Simulation summary

Within r2SCAN on HSE06 geometries, F on O's site next to interstitial H in HfSiO4 (I41/amd) (charge -1, spin 1/2, about C1 symmetry, nucleus: O with 1 Si at 1.61 Å and 2 Hf at 2.20 Å, 2.2 Å from the atom with the most spin) (remark: this charge is never the stable one) is found to have a Voronoi spin population of the atom of 0.036 electrons.

Within DFT (r2SCAN), a Ga atom (bonded to 4 O; 3.92 Å from the defect) at an O vacancy (charge 0; the missing O was bonded to 1 In, 1 Ga and 2 Zn; nearest metals In at 1.5 Å, Zn at 1.8 Å, Ga at 2.0 Å, Zn at 2.5 Å and Ga at 3.6 Å) in a-InGaZnO (In:Ga:Zn = 1:3:2) (remark: not checked against measurements; a learned potential made the glass; with the core hole its sign may differ) is found to have an initial-state ΔBE(Ga 1s) vs. the Ga mean in the defect-free film of -0.29 eV and an initial-state Ga 1s core-level binding energy shift relative to the same atom in the defect-free structure of -0.04 eV.